{"compound": "MoO6Y3", "space_group": "R-3", "system": "under biaxial strain of +2% in the (10-10) plane", "method": "DFT-r2SCAN", "remark": "doubtful: a missing or small moment may come from starting with too little spin, or none", "lattice constant c [Å]": 9.604, "density [g/cm³]": 5.700, "mean distance to the nearest neighbour [Å]": 2.133, "shortest distance from Mo to its first shell of neighbours [Å]": 1.944, "longest distance from Mo to its first shell of neighbours [Å]": 2.218, "strain normal to the (10-10) plane [%]": -2.426}
{"compound": "SeSn3Te2", "space_group": "P-3m1", "method": "vdW-DF3-opt2", "volume [Å³/atom]": 30.4}